Simulation summary

zinc-blende Si0.5Ge0.5, S_Si center, ordered alloy, q = 0, Td by PBEsol at r2SCAN's lattice (remark: the cell may be too small; may depend on the cell's size and k-points) -> ⟨d(S–Ge)⟩ over 4 Ge neighbors of the defect S 2.515 Å